DFT results

| Crystal | Symmetry | Case | Functional | Remark | Result |
|---|---|---|---|---|---|
| SrBaHfSnO6 | P4mm | 1 + 1 superlattice | MS2 | - | harmonic average of the effective mass of holes over crystal directions 1.401 m_e |
| Al2 As2 In1 P1 | Imm2 | - | LDA | - | harmonic average of the effective mass of holes over crystal directions 0.179 m_e |
| Mg3 S1 Se5 Zn3 | Cm | m/n superlattice, m = 1, n = 1 | PBEsol | - | harmonic average of the effective mass of holes over crystal directions 0.403 m_e |
| Al2 As1 P1 | P3m1 | m/n superlattice, m = 2, n = 2 | r²SCAN | - | harmonic average of the effective mass of holes over crystal directions 0.375 m_e |
| Al1 In1 P2 | P-4m2 | - | PBE | - | harmonic average of the effective mass of holes over crystal directions 0.244 m_e |
| ZrCl4 | P2/c | - | r2SCAN+D3(BJ) | doubtful | harmonic average of the effective mass of holes over crystal directions 1.812 m_e |
| Al2 La1 O6 Sc1 | P4/mmm | m/n superlattice, m = 1, n = 1 | TPSS | - | harmonic average of the effective mass of holes over crystal directions 0.839 m_e |
| Mg3Zn3S2Se4 | Pmn21 | 2 + 2 superlattice | PBEsol | doubtful | harmonic average of the effective mass of holes over crystal directions 0.401 m_e |
| B2 In1 N4 Sc1 | P3m1 | m/n superlattice, m = 2, n = 2 | PBE | - | harmonic average of the effective mass of holes over crystal directions 0.791 m_e |
| Al1 Ga1 In2 S1 Se3 | P3m1 | m/n superlattice, m = 1, n = 1 | PBE+D3(BJ) | - | harmonic average of the effective mass of holes over crystal directions 0.249 m_e |
| Cd1 S2 Zn1 | P-4m2 | - | revPBE | - | harmonic average of the effective mass of holes over crystal directions 0.343 m_e |
| Nb1 O8 Ta1 Y2 | P-1 | m/n superlattice, m = 2, n = 2 | PBE | - | harmonic average of the effective mass of holes over crystal directions 1.815 m_e |
| InGaSe2 | Pmn21 | - | r²SCAN | - | harmonic average of the effective mass of holes over crystal directions 0.452 m_e |
| S3 Sn2 Te1 | C2 | - | PBEsol | doubtful | harmonic average of the effective mass of holes over crystal directions 0.478 m_e |
| Br1 Cl1 Cs1 I1 Sn1 | P4/mmm | m/n superlattice, m = 2, n = 2 | PBE | - | harmonic average of the effective mass of holes over crystal directions 0.058 m_e |
| Ge1 O4 Si1 | P2<sub>1</sub> | - | r²SCAN | doubtful | harmonic average of the effective mass of holes over crystal directions 2.801 m_e |
| C1 Hf1 O1 Sn1 | R3m | - | PBEsol | - | harmonic average of the effective mass of holes over crystal directions 0.454 m_e |
| SiGeTeS3 | P1 | 1 + 1 superlattice | optB88-vdW | doubtful | harmonic average of the effective mass of holes over crystal directions 1.547 m_e |
| Al1 Ga1 N6 Sc4 | Pmmm | m/n superlattice, m = 1, n = 1 | PBE | - | harmonic average of the effective mass of holes over crystal directions 0.406 m_e |
| ideal β-cristobalite germanium(IV) oxide | - | - | PBEsol | doubtful | harmonic average of the effective mass of holes over crystal directions 1.914 m_e |
| Al2 As1 Sb1 | P-4m2 | m/n superlattice, m = 3, n = 3 | PBE | - | harmonic average of the effective mass of holes over crystal directions 0.201 m_e |
| Cd3 S1 Se2 | Imm2 | - | GLLB-SC | - | harmonic average of the effective mass of holes over crystal directions 0.281 m_e |
| magnesium metastannate (MgSnO<sub>3</sub>) | R3m | - | PBEsol | - | harmonic average of the effective mass of holes over crystal directions 2.304 m_e |
| In1 N2 Sc1 | P3m1 | m/n superlattice, m = 1, n = 1 | LDA (VWN) | doubtful | harmonic average of the effective mass of holes over crystal directions 0.609 m_e |
| Ga1 N6 Sc4 Y1 | P2/c | m/n superlattice, m = 2, n = 2 | PBE | - | harmonic average of the effective mass of holes over crystal directions 0.470 m_e |
| C3 Hf1 Si2 | P6<sub>3</sub>mc | - | SCAN | - | harmonic average of the effective mass of holes over crystal directions 0.516 m_e |
| Al1 Ga1 P2 | P-4m2 | m/n superlattice, m = 2, n = 2 | PBE+D3 | - | harmonic average of the effective mass of holes over crystal directions 0.274 m_e |
| potassium aluminium tetrafluoride (KAlF<sub>4</sub>) | I-4m2 | - | rSCAN | - | harmonic average of the effective mass of holes over crystal directions 3.576 m_e |
| Ca1 H4 Sr1 | P4/mmm | m/n superlattice, m = 1, n = 1 | r2SCAN+D3(BJ) | - | harmonic average of the effective mass of holes over crystal directions 0.321 m_e; G<sub>Hill</sub> 29.51 GPa; modulus of elasticity (Hill average) 71.52 GPa; ν<sub>VRH</sub> 0.212; longitudinal sound velocity v<sub>l</sub> (polycrystalline) 5.711 km/s; isotropic aggregate V<sub>S</sub> 3.453 km/s |
| Tl2Al2SSe3 | P3m1 | - | PBE+D3(BJ) | - | harmonic average of the effective mass of holes over crystal directions 0.280 m_e |
| Ba2 Br1 F2 I1 | P4mm | m/n superlattice, m = 1, n = 1 | PBEsol | doubtful | harmonic average of the effective mass of holes over crystal directions 1.018 m_e |
| Ag1 F8 Rb1 Y2 | P2<sub>1</sub>/m | m/n superlattice, m = 2, n = 2 | LDA | doubtful | harmonic average of the effective mass of holes over crystal directions 7.135 m_e |